Simulation summary

* bare Ru(0001), reaction [C2H2N3]H* + Ru(EtCp)2 → [C2H2N3]Ru(EtCp)* + EtCpH (Ru(EtCp)2 = bis(ethylcyclopentadienyl)ruthenium) at a full inhibitor layer of 1,2,4-triazole (bound by triazole → C2H3N3*; 3.8 per nm²), less one molecule per cell,, 1.57 nm² cell: rev-vdW-DF2//r2SCAN+rVV10 (remark: not checked against measurements; the separated products may be too high) reaction energy (from the separated reactants to the separated products) 0.46 eV
* surface reaction CHCHCHCH(C)O(ads) + O(ads) → CHCCHCH(C)O(ads) + OH(ads) on Mo(111): optB88-vdW//rev-vdW-DF2 (remark: not checked against measurements) reaction energy (each species adsorbed separately) 0.70 eV